Computed values

cubic YSn3 in #221; optB86b-vdW; mean magnitude of the group velocity on the Fermi surface 7.000 10⁵ m/s
Cu3Au-type MnNi3; RPBE (remark: doubtful); mean magnitude of the group velocity on the Fermi surface 2.535 10⁵ m/s